formula  space group  functional  magnetisation [T]
Ba2NiIrO6  C2/m  r2SCAN+U  0.00